## isolated neutral Ga–Ba atom pair, lowest-energy electronic solution found, vs. two non-interacting atoms
scalar-relativistic CCSD(T) results
remark: not checked against measurements
interaction energy at a separation of 1.5 Å: 28.98 eV
interaction energy at a separation of 1.6 Å: 20.31 eV
interaction energy at a separation of 1.8 Å: 10.06 eV
interaction energy at a separation of 2 Å: 4.970 eV
interaction energy at a separation of 2.2 Å: 2.403 eV
interaction energy at a separation of 2.4 Å: 0.903 eV

## isolated neutral Rh–Pb atom pair, lowest-energy electronic solution found, vs. two non-interacting atoms
scalar-relativistic r2SCAN results
remark: not checked against measurements
interaction energy at a separation of 0.4 Å: 8235.5 eV
interaction energy at a separation of 0.45 Å: 5751.8 eV
interaction energy at a separation of 0.5 Å: 4144.1 eV
interaction energy at a separation of 0.6 Å: 2307.8 eV
interaction energy at a separation of 0.7 Å: 1335.9 eV
interaction energy at a separation of 0.8 Å: 790.1 eV

## an isolated pair of neutral Mg and Al atoms, lowest electronic state found, relative to the separate atoms
scalar-relativistic MP2 results
remark: not checked against measurements
interaction energy at a separation of 0.35 Å: 1039.9 eV
interaction energy at a separation of 0.4 Å: 752.8 eV
interaction energy at a separation of 0.45 Å: 568.6 eV
interaction energy at a separation of 0.5 Å: 447.2 eV
interaction energy at a separation of 0.6 Å: 282.6 eV
interaction energy at a separation of 0.7 Å: 165.6 eV

## isolated neutral As–W atom pair, lowest-energy electronic solution found, vs. two non-interacting atoms
scalar-relativistic Hartree-Fock results
remark: not checked against measurements
interaction energy at a separation of 0.8 Å: 492.1 eV
interaction energy at a separation of 0.9 Å: 303.5 eV

## isolated neutral Ar–Co atom pair, lowest-energy electronic solution found, vs. two non-interacting atoms
scalar-relativistic CCSD(T) results
remark: not checked against measurements; less sure, as one determinant describes the pair poorly
interaction energy at a separation of 0.3 Å: 3743.1 eV
interaction energy at a separation of 1.4 Å: 12.48 eV
interaction energy at a separation of 1.5 Å: 8.387 eV
interaction energy at a separation of 1.6 Å: 5.653 eV
interaction energy at a separation of 2.4 Å: 0.721 eV

## isolated neutral Si–Br atom pair, lowest-energy electronic solution found, vs. two non-interacting atoms
scalar-relativistic LDA results
remark: not checked against measurements
interaction energy at a separation of 0.2 Å: 9251.9 eV
interaction energy at a separation of 0.25 Å: 5759.6 eV
interaction energy at a separation of 0.3 Å: 3738.9 eV
interaction energy at a separation of 0.35 Å: 2539.6 eV
interaction energy at a separation of 0.4 Å: 1802.0 eV
interaction energy at a separation of 0.45 Å: 1327.3 eV

## isolated neutral S–As atom pair, lowest-energy electronic solution found, vs. two non-interacting atoms
scalar-relativistic MP2 results
remark: not checked against measurements
interaction energy at a separation of 0.4 Å: 1914.6 eV
interaction energy at a separation of 0.45 Å: 1411.2 eV
interaction energy at a separation of 0.5 Å: 1057.1 eV
interaction energy at a separation of 0.6 Å: 582.2 eV
interaction energy at a separation of 0.7 Å: 335.4 eV
interaction energy at a separation of 0.8 Å: 206.8 eV

## isolated neutral S–Sb atom pair, lowest-energy electronic solution found, vs. two non-interacting atoms
scalar-relativistic LDA results
remark: not checked against measurements
interaction energy at a separation of 0.6 Å: 878.3 eV
interaction energy at a separation of 0.7 Å: 524.8 eV
interaction energy at a separation of 0.8 Å: 318.4 eV
interaction energy at a separation of 0.9 Å: 200.8 eV
interaction energy at a separation of 1 Å: 131.1 eV
interaction energy at a separation of 1.1 Å: 87.27 eV

## an isolated pair of neutral H and Ni atoms, lowest electronic state found, relative to the separate atoms
scalar-relativistic PBE0 results
remark: not checked against measurements
interaction energy at a separation of 0.6 Å: 30.04 eV
interaction energy at a separation of 0.7 Å: 16.01 eV
interaction energy at a separation of 0.8 Å: 8.087 eV
interaction energy at a separation of 0.9 Å: 3.381 eV
interaction energy at a separation of 1 Å: 0.546 eV
interaction energy at a separation of 1.1 Å: -1.140 eV

## isolated neutral Zn–Ge atom pair, lowest-energy electronic solution found, vs. two non-interacting atoms
scalar-relativistic Hartree-Fock results
remark: not checked against measurements
interaction energy at a separation of 0.6 Å: 839.4 eV
interaction energy at a separation of 0.7 Å: 485.3 eV
interaction energy at a separation of 0.8 Å: 293.7 eV
interaction energy at a separation of 0.9 Å: 172.7 eV
interaction energy at a separation of 1 Å: 102.9 eV
interaction energy at a separation of 1.1 Å: 63.74 eV

## an isolated pair of neutral B and Se atoms, lowest electronic state found, relative to the separate atoms
scalar-relativistic LDA results
remark: not checked against measurements
interaction energy at a separation of 0.1 Å: 11775.0 eV
interaction energy at a separation of 0.125 Å: 8143.1 eV
interaction energy at a separation of 0.15 Å: 5875.0 eV
interaction energy at a separation of 0.2 Å: 3345.1 eV
interaction energy at a separation of 0.25 Å: 2100.7 eV
interaction energy at a separation of 0.3 Å: 1425.1 eV

## isolated neutral F–Zr atom pair, lowest-energy electronic solution found, vs. two non-interacting atoms
scalar-relativistic r2SCAN results
remark: not checked against measurements; r2SCAN's free Zr atom has a configuration that isn't the lowest in CCSD(T)
interaction energy at a separation of 1.4 Å: 0.415 eV
interaction energy at a separation of 1.5 Å: -2.834 eV
interaction energy at a separation of 1.6 Å: -4.790 eV

## isolated neutral Li–V atom pair, lowest-energy electronic solution found, vs. two non-interacting atoms
scalar-relativistic ωB97M-V results
remark: not checked against measurements
interaction energy at a separation of 0.3 Å: 694.4 eV
interaction energy at a separation of 0.35 Å: 475.4 eV
interaction energy at a separation of 0.4 Å: 336.0 eV
interaction energy at a separation of 0.45 Å: 244.9 eV
interaction energy at a separation of 0.5 Å: 183.7 eV
interaction energy at a separation of 0.6 Å: 110.4 eV

## an isolated pair of neutral Ar and I atoms, lowest electronic state found, relative to the separate atoms
scalar-relativistic PBE0 results
remark: not checked against measurements
interaction energy at a separation of 1.2 Å: 86.55 eV
interaction energy at a separation of 1.3 Å: 59.53 eV
interaction energy at a separation of 1.4 Å: 41.15 eV
interaction energy at a separation of 1.5 Å: 28.81 eV
interaction energy at a separation of 1.6 Å: 20.50 eV
interaction energy at a separation of 1.8 Å: 10.62 eV

## isolated neutral Be–Xe atom pair, lowest-energy electronic solution found, vs. two non-interacting atoms
scalar-relativistic ωB97M-V results
remark: not checked against measurements
interaction energy at a separation of 0.9 Å: 86.05 eV
interaction energy at a separation of 1 Å: 60.54 eV
interaction energy at a separation of 1.1 Å: 42.91 eV
interaction energy at a separation of 1.2 Å: 30.41 eV
interaction energy at a separation of 1.3 Å: 21.53 eV
interaction energy at a separation of 1.4 Å: 15.29 eV

## an isolated pair of neutral Ni and As atoms, lowest electronic state found, relative to the separate atoms
scalar-relativistic CCSD(T) results
remark: not checked against measurements
interaction energy at a separation of 0.25 Å: 9522.4 eV
interaction energy at a separation of 0.8 Å: 277.8 eV
interaction energy at a separation of 0.9 Å: 164.9 eV
interaction energy at a separation of 1 Å: 96.60 eV
interaction energy at a separation of 1.1 Å: 57.36 eV
interaction energy at a separation of 1.2 Å: 34.44 eV

## an isolated pair of neutral P and Re atoms, lowest electronic state found, relative to the separate atoms
scalar-relativistic ωB97M-V results
remark: not checked against measurements
interaction energy at a separation of 0.25 Å: 10424.4 eV
interaction energy at a separation of 0.3 Å: 6644.9 eV
interaction energy at a separation of 0.35 Å: 4450.8 eV
interaction energy at a separation of 0.4 Å: 3092.0 eV
interaction energy at a separation of 0.45 Å: 2189.8 eV
interaction energy at a separation of 0.5 Å: 1574.6 eV

## isolated neutral Ge–Pt atom pair, lowest-energy electronic solution found, vs. two non-interacting atoms
scalar-relativistic PBE0 results
remark: not checked against measurements; lacks spin-orbit coupling, which matters here
interaction energy at a separation of 1 Å: 194.4 eV
interaction energy at a separation of 1.1 Å: 121.2 eV
interaction energy at a separation of 1.2 Å: 74.38 eV
interaction energy at a separation of 1.3 Å: 44.50 eV
interaction energy at a separation of 1.4 Å: 25.60 eV
interaction energy at a separation of 1.5 Å: 13.61 eV

## isolated neutral P–Nb atom pair, lowest-energy electronic solution found, vs. two non-interacting atoms
scalar-relativistic PBE0 results
remark: not checked against measurements
interaction energy at a separation of 1.8 Å: -1.518 eV
interaction energy at a separation of 2 Å: -3.428 eV

## isolated neutral Zn–Pb atom pair, lowest-energy electronic solution found, vs. two non-interacting atoms
scalar-relativistic Hartree-Fock results
remark: not checked against measurements; lacks spin-orbit coupling, which matters here
interaction energy at a separation of 1.1 Å: 134.0 eV
interaction energy at a separation of 1.2 Å: 85.50 eV
interaction energy at a separation of 1.3 Å: 55.20 eV
interaction energy at a separation of 1.4 Å: 36.10 eV
interaction energy at a separation of 1.5 Å: 23.86 eV
interaction energy at a separation of 1.6 Å: 15.89 eV

## isolated neutral Na–Co atom pair, lowest-energy electronic solution found, vs. two non-interacting atoms
scalar-relativistic MP2 results
remark: not checked against measurements
interaction energy at a separation of 1.8 Å: 0.986 eV
interaction energy at a separation of 2 Å: -0.132 eV
interaction energy at a separation of 2.2 Å: -0.701 eV

## isolated neutral O–Cs atom pair, lowest-energy electronic solution found, vs. two non-interacting atoms
scalar-relativistic MP2 results
remark: not checked against measurements
interaction energy at a separation of 0.2 Å: 7995.8 eV
interaction energy at a separation of 0.25 Å: 4926.0 eV
interaction energy at a separation of 0.3 Å: 3256.0 eV
interaction energy at a separation of 0.35 Å: 2272.0 eV
interaction energy at a separation of 0.4 Å: 1630.2 eV
interaction energy at a separation of 0.45 Å: 1183.4 eV

## isolated neutral Sc–Ta atom pair, lowest-energy electronic solution found, vs. two non-interacting atoms
scalar-relativistic ωB97M-V results
remark: not checked against measurements; lacks spin-orbit coupling, which matters here
interaction energy at a separation of 1.6 Å: 6.549 eV
interaction energy at a separation of 1.8 Å: 1.439 eV
interaction energy at a separation of 2 Å: -0.218 eV
interaction energy at a separation of 2.2 Å: -0.461 eV

## an isolated pair of neutral Ti and Tl atoms, lowest electronic state found, relative to the separate atoms
scalar-relativistic r2SCAN results
remark: not checked against measurements
interaction energy at a separation of 0.7 Å: 755.6 eV
interaction energy at a separation of 0.8 Å: 450.8 eV
interaction energy at a separation of 0.9 Å: 280.7 eV

## isolated neutral O–Sn atom pair, lowest-energy electronic solution found, vs. two non-interacting atoms
scalar-relativistic PBE0 results
remark: not checked against measurements
interaction energy at a separation of 0.2 Å: 7491.9 eV
interaction energy at a separation of 0.25 Å: 4625.9 eV
interaction energy at a separation of 0.3 Å: 3031.2 eV
interaction energy at a separation of 0.35 Å: 2099.1 eV
interaction energy at a separation of 0.4 Å: 1513.8 eV
interaction energy at a separation of 0.45 Å: 1109.8 eV

## isolated neutral Xe–Pb atom pair, lowest-energy electronic solution found, vs. two non-interacting atoms
scalar-relativistic Hartree-Fock results
remark: not checked against measurements; lacks spin-orbit coupling, which matters here
interaction energy at a separation of 3.25 Å: 0.192 eV

## isolated neutral F–Tc atom pair, lowest-energy electronic solution found, vs. two non-interacting atoms
scalar-relativistic CCSD(T) results
remark: not checked against measurements
interaction energy at a separation of 0.7 Å: 231.6 eV
interaction energy at a separation of 0.8 Å: 130.5 eV
interaction energy at a separation of 0.9 Å: 75.82 eV
interaction energy at a separation of 1 Å: 44.74 eV
interaction energy at a separation of 1.1 Å: 26.04 eV
interaction energy at a separation of 1.2 Å: 14.44 eV

## isolated neutral F–I atom pair, lowest-energy electronic solution found, vs. two non-interacting atoms
scalar-relativistic MP2 results
remark: not checked against measurements
interaction energy at a separation of 0.5 Å: 937.0 eV
interaction energy at a separation of 0.6 Å: 533.7 eV
interaction energy at a separation of 0.7 Å: 325.0 eV
interaction energy at a separation of 0.8 Å: 203.8 eV
interaction energy at a separation of 0.9 Å: 125.5 eV
interaction energy at a separation of 1 Å: 74.78 eV

## isolated neutral H–F atom pair, lowest-energy electronic solution found, vs. two non-interacting atoms
scalar-relativistic MP2 results
remark: not checked against measurements
interaction energy at a separation of 0.25 Å: 150.1 eV
interaction energy at a separation of 0.3 Å: 94.90 eV
interaction energy at a separation of 0.35 Å: 60.10 eV
interaction energy at a separation of 0.4 Å: 37.54 eV
interaction energy at a separation of 0.45 Å: 22.64 eV
interaction energy at a separation of 0.5 Å: 12.66 eV

## isolated neutral Ag–W atom pair, lowest-energy electronic solution found, vs. two non-interacting atoms
scalar-relativistic ωB97M-V results
remark: not checked against measurements
interaction energy at a separation of 0.4 Å: 7800.4 eV
interaction energy at a separation of 0.45 Å: 5386.1 eV
interaction energy at a separation of 0.5 Å: 3807.9 eV
interaction energy at a separation of 0.6 Å: 2055.7 eV
interaction energy at a separation of 0.7 Å: 1176.0 eV
interaction energy at a separation of 0.8 Å: 685.9 eV

## isolated neutral Mn–Mo atom pair, lowest-energy electronic solution found, vs. two non-interacting atoms
scalar-relativistic r2SCAN results
remark: not checked against measurements
interaction energy at a separation of 0.6 Å: 961.2 eV
interaction energy at a separation of 0.7 Å: 526.7 eV
interaction energy at a separation of 0.8 Å: 290.1 eV
interaction energy at a separation of 0.9 Å: 164.5 eV
interaction energy at a separation of 1 Å: 95.14 eV
interaction energy at a separation of 1.1 Å: 55.09 eV

## isolated neutral I–Hf atom pair, lowest-energy electronic solution found, vs. two non-interacting atoms
scalar-relativistic r2SCAN results
remark: not checked against measurements
interaction energy at a separation of 0.9 Å: 460.6 eV
interaction energy at a separation of 1 Å: 296.7 eV